DFT results

Task: estimate the DFT (r2SCAN) result for the (10-12) facet of C14 Laves phase ScTc2.
Answer: surface energy 2.40 J/m^2

Task: estimate the DFT (r2SCAN) result for the (11-23) facet of ordered Zr0.75Ti0.25Fe2 (space group R3m, No. 160).
Answer: surface energy 2.54 J/m^2